SevenNet-l3i5 (machine-learned potential) run on HfZrSi2O8 (space group I-4), Cl substituting for O (site 1 of 2), 1 in 16 finished: substitution energy = 4.40 eV
PBE run on Br7ClH8Sr8 (space group P4mm), far configuration finished: pair association energy (negative favors association) = -0.005 eV
optB88-vdW run on MoSe4W (space group C2/m), 2D sheet, 1-layer (remark: doubtful: it includes the strain energy of another functional's geometry) finished: E_f = -0.50 eV atom⁻¹
PET-OMat-S (machine-learned potential) run on BaLi4N2 (space group I4_1/amd) finished: bulk modulus B_0 = 52 GPa
MS2 run on InN4Sc3 (space group Pm-3m) finished: volume per atom = 11.8 Å³/atom
LDA run on carbon (space group R-3m), 2D sheet, 2L finished: cleavage energy E_cl = 0.13 J/m²
r²SCAN+D3(BJ) run on rhombohedral SbI3 (space group R-3), sheet, 1 layer finished: ionization energy = 6.31 eV
LDA run on Br2Cr2ISb (space group Pmm2) finished: magnetization M = 1.10 μ_B/atom
PBE run on Al3Ru2, (001) slab, approximately 14 Å thick, with Ge on the outermost Al sites finished: calculated energy gap = 0.00 eV
PBE run on Co3Pd (space group Pm-3m) finished: density of states within about 0.4 eV of the Fermi energy = 1.031 states/eV per atom, spin polarization near the Fermi level = -72.37 %, largest atomic spin magnetic moment = 1.727 μ_B
PBE run on NiAs-type zirconium monotelluride, I atom occupying a Te lattice site (I_Te), on 1 of 18 sublattice sites finished: density of states within about 0.4 eV of the Fermi energy = 0.481 states/eV per atom
r2SCAN run on ZrO2 (space group Pca21), (100) surface, 10.5 Å film finished: electron affinity = 3.59 eV; vs measured: ZrO2 (phase not stated): electron affinity 2.5 eV
PBEsol run on Al2PSb (space group P3m1) finished: volume per atom = 24.5 Å³/atom
PBEsol run on lanthanum gallium oxide, (100) slab, approximately 8 Å thick, with S on the outermost O sites finished: nearest-neighbor distance averaged over all atoms = 2.077 Å, thickness t measured between outermost atomic centres = 8.849 Å, distance from a substituted site to the nearest host atom in the film = 2.238 Å
PBE+D3(BJ) run on MoS2Se2Ta (space group P3m1), Sc atom occupying a Ta lattice site (Sc_Ta), on 1 of 4 sublattice sites finished: a = 3.314 Å, c-axis lattice parameter = 12.34 Å, average bond length at the dopant site (6 nearest neighbors) = 2.577 Å, volumetric strain based on volume per atom = 1.381 %
PBE+D3(BJ) run on S2Se4Sn3 (space group Cm) finished: volume per atom = 24.5 Å³/atom